Computed values

first transition state in water of acid Si-O bond hydrolysis in SiF3-OSi(OH)3, cluster model of SiO2, with H3O⁺, no further explicit waters, etchant at 1 mol/L, associative path; at this point: Si-O forms and H transfer; B3LYP-D4/C-PCM; Si–O distance to the leaving group: 1.693 Å; imaginary-mode frequency νi (magnitude): 141 cm-1; silicon–oxygen separation along the forming bond: 2.441 Å; attack angle relative to the bond to the leaving group: 69 degrees
third transition state in the aqueous cleavage of the Si-O bond of Si(OH)3-OH by HF2⁻, 4 further explicit waters, etchant at 1 mol/L, associative path; at this point: Si-O breaks; B3LYP-D4/C-PCM; Si–O distance to the leaving group: 2.309 Å; imaginary-mode frequency νi (magnitude): 105 cm-1